RPBE//rev-vdW-DF2 predicts that the reaction NH2NH* → NHNH* + H* on Ru(10-15) (remark: not checked against measurements) has a reaction energy with each species adsorbed separately of -0.30 eV.
harmonic transition-state theory on optB88-vdW//rev-vdW-DF2 gives the Langmuir–Hinshelwood reaction PtF6* + SiH3* → PtF5* + SiH3F* on the Si termination of PtSi(011) (axis convention b < a < c) (remark: the same calculation in rev-vdW-DF2 missed its lab check on barriers; no saddle, as the path falls straight to the products; further bonds break past the saddle) a log10 of the forward rate constant in site⁻¹ s⁻¹ at 200 °C and unit coverages of 7.1, a log10 of the forward rate constant in site⁻¹ s⁻¹ at 300 °C and unit coverages of 8.0, a log10 of the forward rate constant in site⁻¹ s⁻¹ at 400 °C and unit coverages of 8.5 and a log10 of the reverse rate constant in s⁻¹ at 300 °C, per site at unit coverages of -3.9.
transition-state theory on rev-vdW-DF2//r2SCAN+rVV10 gives the reaction PH3(g) → PH2* + H* (dissociative adsorption; PH2 goes to the Ga rest atom and H to the Ga adatom) at an adatom and the nearest rest atom (bare Ga and bare Ga) on clean (2×2)-reconstructed GaN(0001) with gallium adatoms (lateral cell area of 1.05 nm²) (remark: r2SCAN+rVV10 missed its lab check on barriers) a log10 r (r in s⁻¹ per free site), from the gas phase at 1 Torr and 700 °C of 4.2, a log10 r (r in s⁻¹ per free site), from the gas phase at 1 Torr and 900 °C of 4.0, a log10 r (r in s⁻¹ per free site), from the gas phase at 1 Torr and 1100 °C of 3.8, a base-10 logarithm of the rate constant (s⁻¹) at 700 °C, with the adsorbed state as the initial state of 10.0, a base-10 logarithm of the rate constant (s⁻¹) at 900 °C, with the adsorbed state as the initial state of 10.5 and a base-10 logarithm of the rate constant (s⁻¹) at 1100 °C, with the adsorbed state as the initial state of 10.9.
ωB97M-V/SMD//B3LYP-D4 predicts that the second transition state for cleavage of the Al–O bond in the Al2O3 cluster model Al(OH)2(H2O)-OAl(OH)2(H2O) by H2PO4⁻ in water (3 further explicit waters, etchant at 1 mol/L, a path on which the metal first binds the new group; at this point: Al-O breaks) has an Al-O WBO (bond to leaving group) of 0.14, an IAO net charge q(Al) of the central atom of 1.50 e and an IAO partial charge of the leaving oxygen atom of -0.92 e.
rev-vdW-DF2 gives the reaction NH* → H* + N* on Mo/Si-terminated tetragonal MoSi2(110) (remark: this method missed its lab check) an activation energy (Ea) relative to the adsorbed reactant state of 1.36 eV.
LAK on r2SCAN geometries predicts that a Ga atom (neighbours O at 1.81, 1.83 and 1.84 Å; nearest metal In at 2.81 Å; 2.96 Å from the defect) at an O vacancy holding one H (charge 0; as H on metal; the missing O was bonded to 3 In and 1 Ga; nearest metals Ga at 1.8 Å, In at 2.2 Å, In at 2.4 Å, In at 2.8 Å and Ga at 3.0 Å) in a-InGaO (In:Ga = 1:2) (remark: not checked against measurements; a learned potential made the glass; the isotropic part lacks core polarization; this form is never the stable one in HSE06) has a ⁶⁹Ga isotropic hyperfine coupling constant of 976 MHz, a ⁶⁹Ga principal HFCC (smallest in magnitude) of 911 MHz, an intermediate-magnitude principal value of the ⁶⁹Ga hyperfine tensor of 913 MHz and a largest-magnitude principal value of the ⁶⁹Ga hyperfine tensor of 1103 MHz.
HSE06 at r2SCAN's lattice predicts that a complex of phosphorus incorporated on the silicon sublattice and phosphorus incorporated on the silicon sublattice (PSi–PSi) in beta-Si3N4 (P6_3/m, No. 176) (charge -2, C1 symmetry, local vibrational mode: the 2nd highest of 4 found about its light atoms, mostly of atoms other than the defect's P, in a phonon gap) (remark: its lab check passed, but had no case like this; further local modes may be missing) has a harmonic wavenumber ν̃ of 827 cm^-1.
r2SCAN-D4//ωB97X-D3(BJ) predicts that the gas-phase protolysis Ru(EtCp)2 + N2H4 → Ru(NH2NH)(EtCp) + EtCpH (EtCpH: 1-ethylcyclopentadiene) (remark: the same calculation in ωB97M-V missed its lab check on activation energies; the saddle lies below the separated products; part of the path wasn't followed, so the barrier may be higher) has an enthalpy of activation at 298 K (singlet pathway, from separated reactants) of 157.9 kJ mol⁻¹.
rev-vdW-DF2 gives Se_i (within the layer) in free-standing monolayer MoSSe (Janus 2H) (remark: the same atoms are lower as another defect; not checked against measurements) a neutral defect formation energy relative to bulk Se of 5.95 eV.
transition-state theory on HSE06-D3(BJ)//r2SCAN+rVV10 gives the reaction N-H* + Mo(cht)(CO)3 → N-Mo(CO)3(cht·H)* (Mo(cht)(CO)3 = tricarbonyl(cycloheptatriene)molybdenum) on AlN(0001) with a mixed 3:1 NH2:NH3 termination, one group on every top Al atom (1.00 nm² slab cell, gas phase at 10 Pa) (remark: r2SCAN+rVV10 missed its lab check on sticking probabilities; the polar slab has an unscreened field; the product can fall back, so it assumes a further step that takes 1 s; with estimated vibrations) a log10 of net reaction events per site per second at 150 °C, disregarding competing reactions of -28.9, a log10 of net reaction events per site per second at 250 °C, disregarding competing reactions of -26.0, a log10 of net reaction events per site per second at 350 °C, disregarding competing reactions of -24.1 and a log10 of net reaction events per site per second at 450 °C, disregarding competing reactions of -22.7.
HSE06 on r2SCAN geometries predicts that F-43m 3C-SiC with Ga impurities filling 3.12% of the C sites (N_Ga = 1.5×10²¹ cm⁻³) (periodic dopants in the neutral charge state, lattice vectors of the r2SCAN-relaxed undoped host, spin-orbit effects omitted) (remark: not checked against measurements; the valence band edge is ill-defined) has a calculated mean energy of the lowest minority-spin Ga p level in the gap (above the valence band edge) of 0.91 eV, a calculated bottom of the lowest minority-spin Ga p level in the gap (above the valence band edge) of 0.91 eV, a calculated top of the lowest minority-spin Ga p level in the gap (above the valence band edge) of 0.91 eV, a filling of the lowest minority-spin Ga p level in the gap of 100 % and a share on Ga of the lowest minority-spin Ga p level in the gap of 32 %.
transition-state theory on r2SCAN+rVV10 gives the reaction Mo(PhEt)2 → Mo(PhEt)* + PhEt* (Mo(PhEt)2 = bis(ethylbenzene)molybdenum) at a full inhibitor layer of acetic acid (bound by AcOH → C2H3O2* + ½ H2; 5.6 per nm²) on clean TiN(100) surface (1.78 nm² slab cell, gas phase at 10 Pa) (remark: not checked against measurements; from a constrained structure, not a true saddle; its electronic state is in doubt; the final products' energy is unknown; with estimated vibrations) a log10 of net reaction events per site per second at 150 °C, disregarding competing reactions of -77.5, a log10 of net reaction events per site per second at 250 °C, disregarding competing reactions of -63.0 and a log10 of net reaction events per site per second at 350 °C, disregarding competing reactions of -53.2.
optB88-vdW//rev-vdW-DF2 gives the reaction SiCl* → Cl* + Si* on Si-terminated C54-TiSi2(111) (remark: the same calculation in rev-vdW-DF2 missed its lab check) an activation energy (Ea) relative to the adsorbed reactant state of 0.38 eV.
r2SCAN-D4//ωB97X-D3(BJ) predicts that the gas-phase dissociation Ir(MeCp)(C4H6) → Ir(MeCp) + 1,3-C4H6 (ligand: butadiene) (remark: not checked against measurements) has a BDE(0 K) of 4.72 eV.
B2GP-PLYP-D3(BJ)//ωB97X-D3(BJ) gives the gas-phase dissociative electron attachment e⁻ + WOS → WO + S⁻ (remark: not checked against measurements; a ground state's spin is unsure) a thermochemical threshold at 0 K of 2.94 eV.
r2SCAN-D4//ωB97X-D3(BJ) predicts that gaseous MnCp (name: (cyclopentadienyl)manganese) (remark: not checked against measurements) has an E(neutral) − E(anion) with both at the neutral equilibrium geometry of 0.27 eV, an AEA of 0.31 eV and a VDE (anion) of 0.88 eV.